Relaxed structures from a DFT study of Si on Ga's site at the P core of the 30° Shockley partial in GaP (F-43m)

They can include metastable forms and reference structures, such as a clean host or a free molecule. Learned potentials proposed many of the starting structures, and made any amorphous part.

The defect in the dipole's cell (Ga287P288Si, net moment 1 μB), relaxed in r2SCAN:
576
Lattice="20.6184 -18.908 0.9328 19.5518 18.908 -0.8187 0 0 15.4207" pbc="T T T"
P 12.017 9.044 -0.345
Ga 27.621 9.827 -0.275
P 16.533 5.896 -0.177
Ga 25.44 6.673 -0.196
P 18.744 9.036 -0.156
P 25.412 9.032 -0.2
Ga 14.261 9.824 -0.224
P 14.289 12.19 -0.198
P 21.069 2.743 -0.068
Ga 16.59 3.538 -0.113
Ga 23.286 3.53 -0.092
P 23.223 5.89 -0.145
Ga 18.765 6.676 -0.144
Ga 20.972 9.821 -0.15
P 20.981 12.183 -0.114
Ga 16.531 12.972 -0.125
Ga 23.202 12.971 -0.144
P 23.256 15.332 -0.058
Ga 14.58 0.388 0.049
Ga 21.179 0.385 0.042
P 16.597 15.333 -0.041
Ga 18.839 16.135 -0.015
P 12.403 -0.417 0.1
Ga 25.828 -2.747 0.228
Ga 12.462 -2.765 0.287
P 30.427 -3.449 0.387
Ga 10.298 -6.021 0.48
Ga 30.41 -5.836 0.479
P 10.27 -3.679 0.53
P 8.068 -6.737 0.568
Ga 5.911 -2.749 0.681
Ga 32.696 -2.701 0.826
P 5.975 -0.387 0.857
Ga 3.804 0.416 0.93
P 39.64 -0.405 1.063
Ga 37.437 0.398 1.12
P 32.868 -0.355 1.229
P 4.064 2.771 1.159
Ga 6.335 3.531 1.227
P 6.388 5.897 1.322
Ga 33.165 3.604 1.441
P 33.201 5.954 1.477
Ga 8.641 6.658 1.495
P 10.956 2.662 1.625
P 30.953 2.887 1.609
Ga 28.759 6.726 1.61
P 28.743 9.074 1.631
Ga 10.895 9.859 1.557
Ga 13.191 3.507 1.727
P 13.153 5.876 1.656
P 26.559 5.901 1.723
Ga 15.393 6.669 1.736
P 15.384 9.034 1.716
Ga 24.309 9.82 1.738
P 17.722 2.749 1.836
P 24.405 2.747 1.838
Ga 19.947 3.532 1.847
Ga 26.615 3.538 1.776
P 19.886 5.892 1.791
Ga 22.111 6.675 1.783
P 22.086 9.037 1.774
Ga 17.621 9.819 1.769
P 17.64 12.182 1.804
P 24.309 12.186 1.769
Ga 19.871 12.972 1.822
P 9.145 -0.681 1.917
P 28.888 -0.392 1.882
Ga 24.535 0.387 1.935
P 19.928 15.334 1.904
Ga 22.154 16.14 1.883
P 15.642 -0.397 2.019
P 22.323 -0.403 1.969
Ga 11.247 0.327 2.004
Ga 17.854 0.394 1.982
P 18.011 -16.141 2.121
Ga 20.233 -15.343 2.09
P 20.231 -3.543 2.103
Ga 15.775 -2.753 2.124
Ga 22.456 -2.76 2.106
P 20.296 -12.981 2.165
Ga 15.864 -12.181 2.221
Ga 22.528 -12.195 2.175
P 15.868 -9.824 2.243
P 22.55 -9.833 2.202
Ga 24.787 -9.053 2.245
Ga 18.089 -9.042 2.202
P 18.067 -6.684 2.183
P 24.779 -6.69 2.218
Ga 20.291 -5.901 2.169
P 13.567 -3.556 2.204
P 26.974 -3.537 2.197
Ga 29.206 -2.71 2.238
Ga 30.94 0.629 2.241
Ga 13.616 -5.917 2.257
Ga 27.016 -5.898 2.287
P 29.281 -9.867 2.389
Ga 11.42 -9.083 2.367
P 11.411 -6.731 2.394
P 31.535 -6.668 2.442
Si 9.177 -2.849 2.373
Ga 6.981 -5.969 2.516
P 7.039 -3.59 2.573
Ga 33.787 -5.911 2.651
P 33.841 -3.549 2.735
Ga 36.107 -2.776 2.827
Ga 7.209 0.358 2.778
P 2.739 -0.401 2.859
Ga 0.538 0.405 2.915
P 36.337 -0.417 3.029
Ga 34.145 0.363 3.125
P 7.49 2.701 3.154
P 34.248 2.754 3.326
Ga 32.097 6.721 3.424
Ga 9.768 3.439 3.477
Ga 29.886 3.696 3.548
P 9.772 5.831 3.456
P 29.858 6.02 3.539
P 12.016 9.04 3.51
Ga 12.01 6.66 3.557
Ga 14.258 9.826 3.631
Ga 27.632 9.821 3.58
P 14.347 2.738 3.697
P 27.727 2.756 3.696
Ga 16.585 3.529 3.744
P 16.527 5.889 3.679
P 23.229 5.891 3.708
Ga 18.761 6.672 3.711
Ga 25.446 6.679 3.656
P 18.742 9.034 3.698
P 25.416 9.038 3.655
Ga 20.971 9.819 3.705
P 14.281 12.195 3.659
P 20.983 12.182 3.738
Ga 16.523 12.972 3.733
Ga 23.207 12.97 3.714
Ga 27.801 0.372 3.825
P 21.074 2.745 3.783
Ga 23.289 3.53 3.76
P 16.58 15.333 3.823
P 23.267 15.334 3.777
Ga 18.819 16.134 3.843
P 19.001 -0.4 3.901
P 25.605 -0.406 3.901
Ga 14.489 0.39 3.93
Ga 21.209 0.387 3.886
P 21.332 -16.135 4.013
Ga 23.571 -15.339 4.023
P 16.896 -3.547 4.048
Ga 19.112 -2.757 4.02
P 12.255 -0.412 4.032
Ga 16.903 -15.347 4.066
P 16.962 -12.982 4.133
P 23.641 -12.978 4.106
Ga 19.184 -12.194 4.1
P 19.199 -9.831 4.126
Ga 21.428 -9.048 4.125
P 21.411 -6.687 4.105
Ga 16.955 -5.904 4.112
Ga 23.644 -5.908 4.13
P 23.587 -3.549 4.057
Ga 12.444 -2.757 4.114
Ga 25.817 -2.756 4.091
Ga 25.885 -12.201 4.169
P 25.917 -9.833 4.187
Ga 14.76 -9.05 4.181
P 14.739 -6.695 4.169
P 28.173 -6.668 4.241
P 30.442 -3.446 4.238
P 12.547 -9.844 4.266
Ga 28.161 -9.047 4.29
Ga 10.266 -5.942 4.309
Ga 30.414 -5.834 4.332
P 10.208 -3.538 4.289
P 8.063 -6.731 4.436
Ga 5.937 -2.772 4.568
Ga 32.732 -2.733 4.668
P 6.109 -0.414 4.712
Ga 31.007 0.625 4.722
Ga 3.889 0.407 4.78
P 39.581 -0.404 4.933
Ga 37.379 0.4 5.002
P 4.079 2.767 5.009
P 33.058 -0.411 5.072
Ga 6.341 3.533 5.069
P 6.391 5.9 5.167
Ga 33.185 3.609 5.276
P 33.209 5.956 5.332
Ga 8.643 6.661 5.345
P 30.988 2.871 5.425
Ga 10.895 9.861 5.41
P 10.94 2.672 5.499
P 13.15 5.874 5.514
Ga 28.755 6.733 5.492
P 28.743 9.077 5.498
Ga 13.192 3.505 5.592
Ga 26.606 3.542 5.612
P 19.886 5.889 5.644
P 26.555 5.905 5.578
Ga 15.392 6.668 5.591
Ga 22.11 6.669 5.635
P 15.384 9.033 5.569
P 22.078 9.027 5.629
Ga 17.621 9.816 5.622
Ga 24.298 9.805 5.595
P 24.289 12.162 5.63
P 29.064 -0.342 5.727
P 17.729 2.747 5.687
P 24.399 2.746 5.694
Ga 19.952 3.53 5.7
P 17.641 12.179 5.655
Ga 19.872 12.97 5.673
P 19.929 15.332 5.747
Ga 22.156 16.139 5.728
P 15.682 -0.405 5.826
P 22.302 -0.406 5.838
Ga 17.884 0.392 5.808
Ga 24.505 0.387 5.814
Ga 20.222 -15.34 5.949
P 17.996 -16.139 5.981
P 20.291 -12.978 6.022
Ga 22.522 -12.188 6.032
P 18.066 -6.684 6.043
Ga 20.29 -5.902 6.027
P 13.561 -3.569 6.027
P 20.228 -3.544 5.962
P 26.995 -3.519 6.049
Ga 15.772 -2.761 5.961
Ga 22.452 -2.762 5.965
Ga 11.175 0.364 6.023
Ga 15.869 -12.178 6.075
P 15.87 -9.822 6.102
P 22.55 -9.827 6.057
Ga 18.09 -9.042 6.059
Ga 24.788 -9.046 6.102
P 24.785 -6.681 6.074
Ga 13.62 -5.927 6.098
Ga 27.025 -5.885 6.141
Ga 29.234 -2.678 6.086
P 29.281 -9.866 6.242
Ga 11.42 -9.084 6.194
P 11.412 -6.733 6.193
P 31.532 -6.666 6.298
Ga 6.95 -5.979 6.387
Ga 9.141 -2.875 6.37
Ga 33.783 -5.909 6.516
P 6.947 -3.632 6.469
P 33.828 -3.545 6.613
Ga 36.089 -2.764 6.693
P 2.737 -0.398 6.675
Ga 0.541 0.407 6.738
Ga 7.068 0.416 6.722
P 36.265 -0.4 6.924
Ga 34.054 0.424 7.047
P 7.458 2.743 7.022
P 9.15 -0.588 7.058
P 34.234 2.789 7.194
Ga 9.757 3.465 7.345
P 9.766 5.848 7.314
Ga 32.09 6.723 7.278
Ga 29.893 3.59 7.383
P 29.874 5.949 7.386
Ga 12.01 6.667 7.413
P 12.016 9.045 7.364
Ga 27.621 9.826 7.438
P 14.375 2.743 7.549
P 27.708 2.773 7.542
P 16.535 5.897 7.533
Ga 25.44 6.67 7.514
P 25.411 9.028 7.511
Ga 14.261 9.824 7.485
P 14.288 12.19 7.511
Ga 27.879 0.419 7.619
P 21.071 2.743 7.641
Ga 16.6 3.541 7.596
Ga 23.287 3.529 7.617
P 23.223 5.888 7.565
Ga 18.766 6.675 7.565
P 18.741 9.034 7.554
Ga 20.968 9.816 7.561
P 20.97 12.176 7.595
Ga 16.53 12.971 7.584
Ga 23.19 12.96 7.571
P 23.213 15.32 7.643
P 25.665 -0.393 7.729
P 16.594 15.332 7.668
Ga 18.833 16.135 7.695
P 12.474 -0.441 7.825
P 18.976 -0.399 7.766
Ga 14.631 0.399 7.752
Ga 21.187 0.384 7.751
P 21.334 -16.135 7.861
Ga 16.901 -15.341 7.929
Ga 23.573 -15.337 7.873
P 16.88 -3.544 7.903
P 23.594 -3.542 7.911
Ga 19.099 -2.756 7.875
Ga 25.827 -2.747 7.939
P 16.96 -12.977 7.992
P 23.641 -12.977 7.956
Ga 19.182 -12.191 7.958
Ga 25.887 -12.207 8.021
P 19.201 -9.829 7.984
P 25.917 -9.838 8.041
Ga 14.75 -9.05 8.038
Ga 21.429 -9.045 7.982
P 14.726 -6.691 8.027
P 21.414 -6.684 7.962
Ga 16.944 -5.903 7.969
Ga 23.647 -5.902 7.985
Ga 12.494 -2.804 7.978
P 12.529 -9.829 8.121
Ga 28.16 -9.048 8.144
P 28.169 -6.67 8.097
P 10.347 -3.743 8.147
P 30.428 -3.449 8.098
Ga 10.315 -6.059 8.161
Ga 30.41 -5.835 8.189
P 8.071 -6.74 8.286
Ga 5.862 -2.784 8.414
Ga 32.697 -2.701 8.537
P 5.901 -0.411 8.564
Ga 3.752 0.429 8.652
P 39.626 -0.405 8.778
Ga 37.427 0.399 8.832
P 32.869 -0.354 8.94
P 4.056 2.777 8.871
Ga 6.329 3.545 8.941
P 6.385 5.907 9.033
Ga 33.164 3.608 9.154
P 33.198 5.959 9.192
Ga 8.64 6.666 9.207
P 9.217 -0.602 9.329
P 10.988 2.7 9.328
P 30.953 2.888 9.321
Ga 28.758 6.727 9.321
P 28.744 9.073 9.343
Ga 10.896 9.862 9.267
Ga 13.217 3.532 9.438
P 13.164 5.894 9.365
P 26.559 5.901 9.434
Ga 15.403 6.679 9.446
P 15.388 9.041 9.426
Ga 24.301 9.812 9.448
P 17.728 2.749 9.546
P 24.405 2.746 9.549
Ga 26.614 3.538 9.487
P 19.886 5.89 9.501
Ga 22.11 6.671 9.493
P 22.081 9.031 9.484
Ga 17.623 9.822 9.479
P 17.639 12.184 9.514
P 24.297 12.17 9.478
Ga 19.868 12.971 9.534
P 28.888 -0.391 9.593
Ga 24.535 0.387 9.647
Ga 19.951 3.532 9.557
P 19.918 15.332 9.615
Ga 22.141 16.135 9.599
P 15.67 -0.399 9.723
P 22.322 -0.403 9.683
Ga 11.314 0.376 9.676
Ga 17.874 0.394 9.69
P 18.006 -16.14 9.833
Ga 20.228 -15.34 9.803
P 20.226 -3.542 9.815
Ga 15.78 -2.757 9.834
Ga 22.453 -2.76 9.818
P 20.294 -12.979 9.876
Ga 15.862 -12.179 9.934
Ga 22.525 -12.193 9.888
P 22.549 -9.831 9.913
Ga 18.087 -9.041 9.914
P 18.064 -6.682 9.897
P 24.778 -6.688 9.929
Ga 20.288 -5.9 9.881
P 13.577 -3.565 9.918
P 26.974 -3.536 9.908
Ga 29.206 -2.71 9.949
P 15.865 -9.821 9.957
Ga 24.786 -9.051 9.956
Ga 13.616 -5.923 9.966
Ga 27.016 -5.897 9.998
Ga 9.196 -2.892 10.014
Ga 30.94 0.629 9.952
P 29.28 -9.862 10.099
Ga 11.421 -9.081 10.078
P 11.411 -6.734 10.1
P 31.536 -6.666 10.152
Ga 6.958 -5.958 10.227
P 6.979 -3.607 10.28
Ga 33.788 -5.91 10.362
P 33.843 -3.548 10.446
Ga 7.213 0.388 10.369
Ga 36.109 -2.776 10.54
P 2.714 -0.404 10.575
Ga 0.521 0.407 10.63
P 36.336 -0.417 10.744
Ga 34.143 0.363 10.838
P 7.505 2.711 10.852
P 34.248 2.755 11.038
Ga 32.094 6.732 11.141
Ga 9.787 3.455 11.184
P 9.776 5.843 11.163
P 12.018 9.047 11.22
Ga 29.886 3.698 11.259
P 29.858 6.022 11.251
Ga 12.016 6.668 11.268
Ga 14.261 9.831 11.342
Ga 27.631 9.833 11.288
P 14.359 2.747 11.405
P 27.727 2.758 11.408
P 16.532 5.894 11.389
P 23.229 5.891 11.419
Ga 18.764 6.675 11.421
Ga 25.446 6.68 11.367
P 18.744 9.035 11.409
P 25.417 9.039 11.364
Ga 20.971 9.82 11.415
P 14.282 12.198 11.37
P 20.983 12.183 11.449
Ga 16.525 12.974 11.446
Ga 23.206 12.973 11.421
Ga 27.801 0.373 11.537
P 21.073 2.745 11.495
Ga 16.593 3.534 11.454
Ga 23.288 3.53 11.471
P 16.583 15.335 11.537
P 23.259 15.336 11.492
P 18.999 -0.399 11.62
P 25.605 -0.405 11.613
Ga 14.507 0.396 11.616
Ga 21.207 0.387 11.601
Ga 18.823 16.134 11.561
P 21.329 -16.134 11.723
Ga 23.568 -15.336 11.737
Ga 19.106 -2.756 11.735
P 12.289 -0.419 11.682
Ga 16.902 -15.346 11.778
P 16.961 -12.981 11.845
P 23.64 -12.976 11.817
Ga 19.183 -12.193 11.812
P 19.198 -9.83 11.838
Ga 21.427 -9.046 11.837
P 21.41 -6.686 11.817
Ga 16.949 -5.901 11.826
Ga 23.643 -5.907 11.842
P 16.889 -3.544 11.768
P 23.586 -3.549 11.768
Ga 12.444 -2.773 11.83
Ga 25.817 -2.756 11.801
Ga 25.884 -12.198 11.883
P 25.916 -9.831 11.898
Ga 14.756 -9.045 11.897
P 14.732 -6.689 11.887
P 30.443 -3.445 11.948
P 12.54 -9.83 11.987
Ga 28.162 -9.046 12.002
P 28.173 -6.667 11.952
Ga 10.27 -5.918 12.014
Ga 30.415 -5.834 12.043
P 10.24 -3.547 12.021
P 8.066 -6.721 12.137
Ga 5.931 -2.775 12.249
Ga 32.733 -2.733 12.379
P 6.148 -0.411 12.354
Ga 31.007 0.625 12.433
Ga 3.919 0.402 12.46
P 39.581 -0.405 12.652
Ga 37.38 0.4 12.717
P 4.086 2.764 12.714
P 33.058 -0.411 12.784
Ga 6.349 3.529 12.777
P 6.395 5.897 12.875
Ga 33.185 3.61 12.987
P 33.208 5.959 13.043
P 30.988 2.872 13.136
Ga 8.646 6.659 13.057
Ga 10.896 9.861 13.122
P 10.961 2.698 13.192
P 13.158 5.886 13.224
Ga 28.755 6.738 13.202
P 28.741 9.084 13.206
Ga 13.201 3.52 13.299
Ga 26.606 3.544 13.323
P 26.555 5.907 13.289
Ga 15.398 6.675 13.301
Ga 22.11 6.67 13.346
P 15.388 9.039 13.28
P 22.08 9.03 13.339
Ga 17.625 9.821 13.334
Ga 24.3 9.809 13.302
P 24.294 12.166 13.336
P 29.064 -0.342 13.438
P 17.726 2.748 13.401
P 24.398 2.748 13.405
Ga 19.949 3.53 13.412
P 19.886 5.889 13.356
P 17.646 12.182 13.367
Ga 19.877 12.973 13.385
Ga 22.174 16.141 13.446
P 15.66 -0.4 13.542
Ga 17.867 0.392 13.523
Ga 24.504 0.388 13.527
P 19.942 15.335 13.465
P 22.301 -0.405 13.552
Ga 11.17 0.373 13.608
P 17.997 -16.139 13.692
Ga 20.223 -15.34 13.662
P 20.292 -12.979 13.733
Ga 22.523 -12.189 13.745
Ga 20.288 -5.901 13.739
P 20.227 -3.543 13.675
Ga 15.761 -2.755 13.685
Ga 22.451 -2.761 13.677
Ga 15.869 -12.177 13.787
P 15.869 -9.82 13.814
P 22.551 -9.827 13.768
Ga 18.089 -9.04 13.771
Ga 24.789 -9.046 13.814
P 18.064 -6.682 13.755
P 24.786 -6.682 13.784
Ga 13.611 -5.914 13.816
P 13.546 -3.557 13.764
P 26.995 -3.519 13.759
Ga 29.235 -2.678 13.796
Ga 11.413 -9.058 13.918
P 11.395 -6.7 13.923
Ga 27.026 -5.886 13.852
P 29.283 -9.867 13.954
P 31.533 -6.666 14.009
Ga 9.154 -2.843 14.032
Ga 6.952 -5.963 14.085
Ga 33.784 -5.908 14.227
P 6.961 -3.618 14.158
P 33.829 -3.544 14.324
Ga 36.09 -2.765 14.406
P 9.212 -0.571 14.434
P 2.772 -0.397 14.374
Ga 0.567 0.405 14.445
Ga 7.132 0.405 14.381
P 36.266 -0.401 14.638
P 7.467 2.737 14.724
Ga 34.056 0.423 14.759
P 34.235 2.788 14.903
Ga 9.759 3.449 15.047
P 9.769 5.839 15.023
Ga 32.089 6.726 14.988
Ga 29.893 3.591 15.093
P 29.874 5.95 15.096
Ga 12.009 6.664 15.124
Ga 27.88 0.42 15.33
P 14.364 2.739 15.261
P 27.709 2.773 15.252
P 25.666 -0.393 15.439
P 18.965 -0.398 15.479
P 21.342 -16.137 15.57
Ga 16.902 -15.343 15.639
Ga 23.582 -15.343 15.581
P 16.88 -3.541 15.618
P 23.596 -3.543 15.621
Ga 19.099 -2.755 15.588
P 16.961 -12.979 15.701
P 23.645 -12.982 15.665
Ga 19.184 -12.192 15.669
Ga 25.892 -12.213 15.732
P 19.202 -9.83 15.693
Ga 14.749 -9.046 15.75
Ga 21.43 -9.045 15.693
P 14.723 -6.687 15.739
P 21.416 -6.685 15.671
Ga 16.943 -5.9 15.68
Ga 23.648 -5.903 15.695
P 12.529 -9.825 15.832
P 25.918 -9.842 15.751
P 28.17 -6.672 15.807
Ga 28.161 -9.051 15.855
